Calculated properties

According to GGA-PBE, BaPd₂PAs [P4mm] has a min. optical phonon freq. at Γ (imag. as negative) of 83.33 1/cm.

At the EAM (force field) level, AgCu5Al2 [R-3m] shows a min. optical phonon freq. at Γ (imag. as negative) of 69.67 1/cm.